Computed values

crystal	space group	method	result	expt.
monoclinic SrCaMgWO6(10-1) slab	Pc	r²SCAN	γ_surf 1.34 J m⁻²	-
L10 CrPt	P4/mmm	r²SCAN	formation enthalpy -0.48 eV/atom	-
triclinic copper iron vanadium oxide CuFe2V3O12	P-1	r2SCAN+U	atomic volume 12.9 A^3/atom	-
orthorhombic titanium germanide TiGe	Pnma	r²SCAN	formation enthalpy -0.63 eV/atom	-
orthorhombic Li2GeS3	Cmc21	r²SCAN	ρ_calc 2.47 g/cm^3; signed distance to the hull of all other phases (positive above) -20 meV atom⁻¹; cohesive energy 3.68 eV/atom	-
orthorhombic intermetallic La4Ni3Ir	Pmm2	LDA	total magnetic moment per atom 0.00 μB per atom	-
seligmannite (PbCuAsS3)	-	r2SCAN+rVV10	ρ_calc 5.43 g/cm^3; signed distance to the hull of all other phases (positive above) 12 meV atom⁻¹; cohesive energy 3.64 eV/atom	density 5.44 g/cm³ (seligmannite, specific gravity of analysed natural crystal, minor Sb, Zn, Ag, Fe)
Y7WSi8O28	P1	r2SCAN0	ρ_calc 4.46 g/cm^3; signed distance to the hull of all other phases (positive above) 38 meV atom⁻¹	-